We ran r2SCAN+rVV10 on the reaction B-O + HF → B-F + H-O of one molecule with one B-O bond in borosilicate glass with an atomic ratio B:Si = 4:15 (modeled as Si₃₀B₈O₇₂) (at one 1.36 Å bond picked as typical, with the attacked B bonded to 3 O, and the leaving O to 1 B and 1 Si at an angle of 145° to the bond, with the molecule beside it, before it reacts) (remark: the glass is a bond-switching model) and found that its distance from the attacked B to the leaving O is 1.36 Å, its distance from the attacked B to the molecule's F is 3.89 Å, its distance from the molecule's F to the transferred H is 0.95 Å and its distance from the leaving O to the transferred H is 3.28 Å.
When the reaction B-O + HCl → B-Cl + H-O of one molecule with one B-O bond in B- and P-doped silica glass with B:P:Si = 3:2:14 (simulated as Si₂₈B₆P₄O₇₅) (at one 1.35 Å bond picked as typical, with the attacked B bonded to 3 O, and the leaving O to 1 B and 1 Si at an angle of 142° to the bond, in the product) is calculated with r2SCAN+rVV10 (remark: the glass is a bond-switching model), the distance from the attacked B to the leaving O is 2.61 Å, the distance from the attacked B to the molecule's Cl is 1.76 Å, the distance from the molecule's Cl to the transferred H is 3.76 Å and the distance from the leaving O to the transferred H is 0.97 Å.